Calculated properties

The reaction [C5H7O2]* + Hf(MeCp)2Me(OMe) → Me* + [C5H7O2]Hf(MeCp)2(OMe)* (Hf(MeCp)2Me(OMe) = methoxo(methyl)bis(methylcyclopentadienyl)hafnium) at a full inhibitor layer of acetylacetone (enol) (bound by Hacac → C5H7O2* + ½ H2; 2.7 per nm²) on bare tungsten(110) (A = 1.48 nm², P = 10 Pa) was studied in transition-state theory on optB88-vdW//r2SCAN+rVV10 (remark: not checked against measurements; an unconfirmed saddle; with estimated vibrations), where its log10 of the net turnover frequency in s⁻¹ at 150 °C, neglecting competing reactions equals -26.2, its log10 of the net turnover frequency in s⁻¹ at 250 °C, neglecting competing reactions equals -22.2 and its log10 of the net turnover frequency in s⁻¹ at 350 °C, neglecting competing reactions equals -19.5.
SiCl₃N(C(CH₃)(NCH(CH₃)₂))(CH(CH₃)₂)* → SiCl₂N(C(CH₃)(NCH(CH₃)₂))(CH(CH₃)₂)* + Cl* on the Co/Si-terminated CoSi(100) surface was studied in harmonic transition-state theory on optB88-vdW//rev-vdW-DF2 (remark: the same calculation in rev-vdW-DF2 missed its lab check on barriers; a lower, chelated state may have been missed), where its log10 of the forward rate coefficient in s⁻¹ at 200 °C equals 7.3, its log10 of the forward rate coefficient in s⁻¹ at 300 °C equals 8.3 and its log10 of the forward rate coefficient in s⁻¹ at 400 °C equals 9.0.
Within rev-vdW-DF2, an aluminum film strained to the in-plane lattice constant of bare ZrN(100) (remark: the same calculation in r2SCAN+rVV10 missed its lab check on wetting) is found to have a per-atom energy of deposited monolayer 1 relative to the unstrained bulk metal (negative if the film wets the substrate) of -0.03 eV, a layer-resolved formation energy per atom, ML 2, relative to unstrained bulk metal of 0.13 eV, a layer-resolved formation energy per atom, ML 3, relative to unstrained bulk metal of 0.19 eV, an excess surface energy of the monolayer-covered substrate over the bare substrate, bulk-metal reference of -0.04 J/m² and a binding energy per atom of the first monolayer relative to free atoms (positive = bound) of 3.38 eV.
The reaction Ge-O + HF → Ge-F + H-O of one molecule with one Ge-O bond in amorphous GeO₂ network (one bond selected for low ETS, r = 1.76 Å, CN(attacked Ge) = 4 O, CN(leaving O) = 2 Ge, θ(Ge–O–Ge) = 110°) was studied in transition-state theory on r2SCAN+rVV10 (remark: not checked against measurements; a learned potential made the glass; other bonds change too; the attacked bond doesn't fully break; no tunnelling or back reaction), where its log10(A/s⁻¹) at 25 °C (ZPE term included in A) equals 14.0, its decadic logarithm of the rate coefficient in s⁻¹ for a molecule in the site neighbouring the bond at 400 °C equals 8.7, its log₁₀ k_eff (effective rate per bond in s⁻¹, equilibrium with 1 bar gas, 400 °C) equals 6.2, its log10(A/s⁻¹) at 400 °C (ZPE term included in A) equals 13.4, its decadic logarithm of the rate coefficient in s⁻¹ for a molecule in the site neighbouring the bond at 900 °C equals 10.6 and its log₁₀ k_eff (effective rate per bond in s⁻¹, equilibrium with 1 bar gas, 900 °C) equals 6.0.
Within scalar-relativistic ωB97M-V, a free pair of neutral manganese and lutetium atoms (lowest state found, referenced to the free atoms) (remark: not checked against measurements) is found to have an interatomic potential energy U(r) at r = 0.3 Å of 9792.0 eV, an interatomic potential energy U(r) at r = 0.35 Å of 6501.2 eV, an interatomic potential energy U(r) at r = 0.4 Å of 4397.0 eV, an interatomic potential energy U(r) at r = 0.45 Å of 3041.3 eV, an interatomic potential energy U(r) at r = 0.5 Å of 2160.6 eV and an interatomic potential energy U(r) at r = 0.6 Å of 1159.6 eV.
Within PBEsol, an adsorbed Cl monomer on graphene (remark: the same calculation in r2SCAN+rVV10 missed its lab check on barriers) is found to have a lowest hopping diffusion barrier of 0.013 eV.
CoSi₂ (cobalt disilicide) (space group Fm3̄m, cubic) (fluorite-type structure, under a constant hydrostatic tension of 2 GPa) was studied in PBEsol, where its lattice constant a equals 5.333 angstrom. Experimentally, CoSi2 (CaF2 type, Fm-3m) at ambient pressure has a = 5.37 Å.
Within HSE06 (partly with r2SCAN force constants) + T-matrix and Boltzmann transport, S on As's site in zinc-blende AlAs (space group F-43m) (charge +1, no free-carrier scattering, 1e20 defects/cm³) (remark: the same calculation in r2SCAN missed its lab check on dopants that give free carriers; the defect's scattering is probably a little low) is found to have a κL reduction at room temperature of 38 % and a defect contribution to the thermal resistivity at room temperature of 6.2 m K/kW.
Within LAK on r2SCAN geometries, an O atom (bonded to 1 Ga and 3 Zn; 2.65 Å from the defect) at an O vacancy (charge +2; the missing O was bonded to 1 In, 1 Ga and 2 Zn; nearest metals In at 2.4 Å, Zn at 2.4 Å, Ga at 2.6 Å, Zn at 3.0 Å and Zn at 3.2 Å) in amorphous InGaZnO₄ cooled from the melt at 270 K/ps (remark: such values missed their lab check; a learned potential made the glass) is found to have a ¹⁷O quadrupole coupling C_Q (eQV_zz/h) of 2.01 MHz.
Within r2SCAN + harmonic transition-state theory, a near-interface Si dangling bond with two C and one N back-bonds at nitrided SiO₂ on 4H-SiC(112̄0) (0.6 Å into the 4H-SiC from interface 2, total charge 0, reaction: Si-H → bare Si + H on a nearby anion) (remark: one path at one site in one model; only H's modes are counted; no tunnelling; the same calculation in HSE06 missed its lab check) is found to have a deuterium kinetic isotope effect (kH/kD) on the forward rate constant at 125 °C of 2.0, a deuterium kinetic isotope effect (kH/kD) on the forward rate constant at 400 °C of 1.7, a hydrogen/deuterium rate ratio of the back reaction at 125 °C of 4.1 and a hydrogen/deuterium rate ratio of the back reaction at 400 °C of 2.4.
Within r2SCAN+rVV10 on rescaled r2SCAN geometries, the Clᵢ defect in Al₃Ru₂ (space group I4/mmm, tetragonal) (1 bar Cl₂ atmosphere, in the absence of compound formation) (remark: not checked against measurements) is found to have a log₁₀ ceq (dissolved Cl atoms per host atom, T = 100 °C) of -61.0, a log₁₀ ceq (dissolved Cl atoms per host atom, T = 400 °C) of -36.2 and a log₁₀ ceq (dissolved Cl atoms per host atom, T = 800 °C) of -24.7.
the surface reaction H₂O(ads) + O(ads) → 2 OH(ads) on Ru(101̄1) was studied in harmonic transition-state theory on RPBE//rev-vdW-DF2, where its common logarithm of the rate constant of the forward reaction in s⁻¹ per site, at 200 °C and unit coverages equals 6.4, its common logarithm of the rate constant of the forward reaction in s⁻¹ per site, at 300 °C and unit coverages equals 7.3, its common logarithm of the rate constant of the forward reaction in s⁻¹ per site, at 400 °C and unit coverages equals 7.9 and its log10 of the reverse rate constant in s⁻¹ at 300 °C, per site at unit coverages equals 8.8.
La-substituted wurtzite GaN (8.33% cation-site substitution) (stress-free, Ga₄₄La₄N₄₈ SQS supercell, one configuration) was studied in HSE06 (remark: not checked against measurements), where its a equals 3.257 angstrom and its lattice parameter c equals 5.252 angstrom.
Within HSE06 on r2SCAN geometries, 3C-SiC (F-43m) with Ge on 3.12% of the C sites (1.5×10²¹ cm⁻³) (periodic array of neutral dopants, at the undoped r2SCAN lattice, no spin-orbit coupling) (remark: not checked against measurements) is found to have an energy shift on doping of the lowest component of the split conduction band minimum of -0.207 eV, an unfolded spectral weight of the lowest component of the split conduction band minimum of 32 %, an energy shift on doping of the second-lowest component of the split conduction band minimum of 0.060 eV and a spectral weight carried by the second-lowest level arising from the conduction-band-edge splitting of 66 %.
Within LDA, B3-type GaN with La at 25% cation-site occupancy (stress-free, Ga₃₆La₁₂N₄₈ SQS supercell, one configuration) (remark: not checked against measurements) is found to have an a of 4.699 angstrom.
interstitial Mo in amorphous La₂O₃ (charge state +6, EF at midgap, averaged over the lowest-energy site of each cell) was studied in r2SCAN+rVV10 on r2SCAN geometries (remark: not checked against measurements; a learned potential made the glass; the glass settled further in some cells), where its solution energy relative to bulk Mo equals -0.05 eV and its E_sol (ref. free Mo atom) equals -6.03 eV.
gaseous Ta(NEtMe)2 (name: bis(ethylmethylamido)tantalum) was studied in PBE0-D3(BJ)//ωB97X-D3(BJ) (remark: not checked against measurements; a ground state's spin is unsure), where its adiabatic ionization energy (AIE) including structural rearrangement of the cation equals 5.33 eV, its adiabatic electron affinity Eea equals 0.09 eV and its VDE of the anion equals 0.27 eV.
Within detailed balance with unit sticking on optB88-vdW//rev-vdW-DF2, Al(C2H5)2Cp adsorbed on Al-terminated θ-CuAl2(001) (remark: the same calculation in rev-vdW-DF2 missed its lab check on binding energies) is found to have a lg(k_des/s⁻¹) at T = 200 °C of 8.0, a lg(k_des/s⁻¹) at T = 300 °C of 10.1 and a lg(k_des/s⁻¹) at T = 400 °C of 11.6.
An O atom (bonded to 1 Ga and 2 Zn; 2.60 Å from the defect) at interstitial H (charge -1; as H on metal; nearest metals Ga at 1.6 Å, Zn at 1.9 Å, Zn at 2.6 Å, Ga at 2.7 Å and Ga at 3.1 Å) in amorphous In-Ga-Zn-O (In:Ga:Zn = 1:3:6) was studied in LAK on r2SCAN geometries (remark: such values missed their lab check; a learned potential made the glass; usually not the lowest form at this charge), where its ¹⁷O quadrupole coupling C_Q (eQV_zz/h) equals 2.87 MHz.
a free pair of neutral zirconium and mercury atoms (head-on impact, CM-frame energies, lowest electronic state obtained) was studied in scalar-relativistic ωB97M-V (remark: not checked against measurements), where its r_min at 1000 eV equals 0.732 angstrom and its r_min at 3000 eV equals 0.533 angstrom.
Within LDA, polar orthorhombic (Pca21) ZrO2 with Bi on 18.8% of the cation sites and compensating vacancies on 4.69% of the O sites (stress-free, one quasi-random Zr26Bi6O61 cell, single domain, axis 1 the long one and 3 along the polarization as counted from fluorite) (remark: not checked against measurements; a more distorted form of the stress-free polar phase is lower) is found to have a C11 of 300 GPa, a C22 of 296 GPa, a C33 of 305 GPa, a C23 of 118 GPa, a C13 of 101 GPa and a C12 of 118 GPa.
The reaction O-H* + Ti(NMe2)4 → O-Ti(NMe2)3* + HNMe2 (Ti(NMe2)4 = tetrakis(dimethylamido)titanium) at a full inhibitor layer of aniline (bound by aniline + OH* → C6H6N* + H2O; 2.7 per nm²), less one molecule per cell, on OH-terminated amorphous TiO₂ (4.1 OH nm⁻²) (A = 1.46 nm² per cell) was studied in rev-vdW-DF2//r2SCAN+rVV10 (remark: not checked against measurements; one patch of a glass that a learned potential made), where its ETS − E(separated reactants) equals -0.53 eV, its activation barrier relative to the adsorbed state equals 0.69 eV, its adsorbed-product state energy with respect to the isolated reactants equals -2.26 eV and its reaction energy including product desorption, relative to the separated reactants equals -1.99 eV.
Within r2SCAN, the Sᵢ defect in Ta (tantalum) (space group Im3̄m, cubic) is found to have an Ω_rel (supercell size: 216 sites) of 19.1 Å3, a shortest defect–Ta distance of 2.24 angstrom and a Bader charge on the S point-defect atom of -1.70 e.
the non-centrosymmetric Pca2_1 polymorph of bulk Hf₀.₅Zr₀.₅O₂ (ordered alloy, at +2% biaxial strain in its (001) plane) was studied in HSE06 on r2SCAN+rVV10 geometries (remark: not checked against measurements), where its theoretical band gap Eg equals 5.71 eV.
a 5-layer stack of BN in Ab Ca Bc Ca Ab stacking (stacking sequence read from the bottom up, capital letters denote anions) was studied in r2SCAN+rVV10 (remark: not checked against measurements), where its binding energy per interface between layers equals 21.53 meV/Å^2.
a free pair of neutral silver and lutetium atoms (μ < 0 if Lu is δ−, lowest-energy electronic solution found) was studied in scalar-relativistic r2SCAN, where its electric dipole moment at an internuclear distance of 1.5 Å equals 2.55 D, its electric dipole moment at an internuclear distance of 1.6 Å equals 2.76 D, its electric dipole moment at an internuclear distance of 1.8 Å equals 1.25 D, its electric dipole moment at an internuclear distance of 2 Å equals 1.28 D, its electric dipole moment at an internuclear distance of 2.2 Å equals 1.31 D and its electric dipole moment at an internuclear distance of 2.4 Å equals 1.48 D.
gaseous WCp2H (name: bis(cyclopentadienyl)hydridotungsten) was studied in PBE0-D3(BJ)//ωB97X-D3(BJ) (remark: not checked against measurements), where its VIE equals 6.01 eV, its IP_ad equals 5.89 eV, its vertical electron affinity (VEA) equals 0.36 eV, its adiabatic electron affinity Eea equals 0.54 eV and its VDE of the anion equals 0.60 eV.
The Er_La defect in hexagonal lanthana (space group P3̄m1, trigonal) was studied in DD-RSH-CAM (remark: r2SCAN misplaces the host's 4f levels; the host's gap may be too wide; the carriers may be the host's own), where its ε(0/−) − Ev equals 5.66 eV and its Ec − ε(0/−) equals 0.62 eV.
Within ωB97M-V//ωB97X-D3(BJ), the gas-phase ion-pair formation e⁻ + ScH(vinyl)2 → ScH(vinyl)⁺ + C2H3⁻ + e⁻ (remark: not checked against measurements) is found to have a thermochemical onset at 0 K of 8.92 eV.
The band of the scissor of NH2 bonded to two Si (one mode per cell) at the reacting site after the step N-H* + MoCl5 → N-MoCl4* + HCl on β-Si3N4(0001) with 6.0 NH2 and 6.0 NH per nm² (1.5 nm² cell) was studied in rev-vdW-DF2 (remark: not checked against measurements; the product may have lower forms), where its infrared intensity I⊥ (per cell, field perpendicular to the surface plane) equals 21 km/mol.
Within harmonic transition-state theory on rev-vdW-DF2, the reaction SiH3SiH2SiH2* → SiH2SiH2* + SiH3* on Si-terminated PtSi(011) (axes b < a < c) (remark: this method missed its lab check on barriers) is found to have a log10 of the forward rate coefficient in s⁻¹ at 200 °C of 7.0, a log10 of the forward rate coefficient in s⁻¹ at 300 °C of 7.9, a log10 of the forward rate coefficient in s⁻¹ at 400 °C of 8.5 and a log10 of the reverse rate constant in s⁻¹ at 300 °C, per site at unit coverages of -3.5.
a shorted capacitor of wurtzite Al0.67Sc0.33N (0001) on Pt(111) and under Ti-ended TiN(111) (8 cation planes thick, ordered alloy with zigzag chains of the rarer cation, fcc Pt and rock-salt TiN strained to fit the film, abrupt single-domain model, polarized toward the top interface) was studied in LDA on r2SCAN+rVV10 geometries (remark: not checked against measurements; the top electrode is strained by up to 5.6%), where its out-of-plane E-field in the film (negative if depolarizing) equals -0.9 MV/cm.